Computed values

Formula & Case & Theory & Remark & Result \\
\hline
hcp Ru (10$\bar{1}$2)[1$\bar{2}$10] symmetrical tilt grain boundary containing H & solute in interstitial positions, 1.46 per nm² of boundary area & PBEsol + Landauer transport & the same calculation in r2SCAN missed its lab check on pure metals' clean boundaries & solute contribution to the specific grain boundary resistance -0.003 fΩ m²; areal resistance 0.540 fΩ m²; mean electron reflectivity 48.4 %; conductance per area from the Landauer formula 0.8954 ×10¹⁵ S/m² \\
O at the asymmetric 33.6° grain boundary (-2 -13 5)/(-3 -3 2) (Σ33) in bcc Mo & lowest arrangement found, 2.86 solute atoms per nm² & LAK + Landauer transport & the same calculation in r2SCAN missed its lab check on pure metals' clean boundaries & solute contribution to the specific grain boundary resistance 0.14 fΩ m²; areal resistance 1.03 fΩ m²; average electron reflection coefficient, incident from the ($\bar{2}$ $\bar{1}$3 5) grain 54.9 %; average electron reflection coefficient, incident from the ($\bar{3}$ $\bar{3}$ 2) grain 54.4 %; conductance per area from the Landauer formula 0.5322 ×10¹⁵ S/m² \\
Cl-decorated Σ3(111)/[1$\bar{1}$0] coherent twin GB in fcc-Cu & taking the place of copper atoms, 6.02 solute atoms per square nanometre & PBEsol + Landauer transport & the same calculation in r2SCAN missed its lab check on pure metals' clean boundaries; the solute hardly binds there; the solute's site lies off the boundary plane; the solute changed the boundary's structure; the solute may have parted the grains; may not be converged & solute contribution to the specific grain boundary resistance 4.95 fΩ m²; areal resistance 4.97 fΩ m²; mean electron reflectivity 84.7 %; conductance per area from the Landauer formula 0.1704 ×10¹⁵ S/m² \\
Sc solute at the Rh Σ5(210)[001] STGB (fcc) & taking the place of rhodium atoms, 6.19 solute atoms per square nanometre & LAK + Landauer transport & the same calculation in r2SCAN missed its lab check on pure metals' clean boundaries; may not be converged & solute contribution to the specific grain boundary resistance 0.382 fΩ m²; areal resistance 0.684 fΩ m²; mean electron reflectivity 61.9 %; conductance per area from the Landauer formula 0.9054 ×10¹⁵ S/m² \\
interstitial H at the Σ3 (112)[1-10] symmetric tilt grain boundary in CsCl-type RuAl & 2.29 solute atoms per nm² & PBEsol + Landauer transport & the same calculation in r2SCAN missed its lab check on pure metals' clean boundaries & solute contribution to the specific grain boundary resistance -0.020 fΩ m²; areal resistance 0.602 fΩ m²; mean electron reflectivity 45.1 %; conductance per area from the Landauer formula 0.7501 ×10¹⁵ S/m² \\